DFT results

Q: What does r²SCAN+rVV10 with HSE06 band edges give for a vacant Sc site in Ag1 Sc1 Sr1 Te3 (Pnma, No. 62) (at the defect's most favorable μ limit) (remark: further charges may be stable)?
A: The formation energy with Fermi level in mid gap is 0.95 eV.

Task: estimate the r²SCAN with HSE06 band edges result for a vacant Ba site in rock-salt baria.
Answer: emission width at 300 K (electron capture at charge -1) 0.47 eV